[r2SCAN+rVV10] amorphous Ta2O5 surface bearing 4.7 OH groups per nm², reaction O-Ti(OiPr)3* + H2O → O-Ti(OH)(OiPr)2* + iPrOH (co-reactant's ligand exchange; following O-H* + Ti(OiPr)4 → O-Ti(OiPr)3* + iPrOH; the grafted Ti is bonded to two O and one OH of the surface), 1.27 nm² cell (remark: one patch of a glass that a learned potential made): Bader charge of the reacting Ti atom at the transition state = 2.35 e
[r2SCAN+rVV10] clean (101) surface of TiO2 (anatase, I4_1/amd), etch step F2(g) → F (on 1 O) + F (on 1 Ti) (F2 breaking its F-F bond), 1.16 nm² cell (remark: charges from the smooth valence density): Bader charge of the reacting Ti atom at the transition state = 2.29 e, Bader charge of the reacting O atom at the transition state = -1.00 e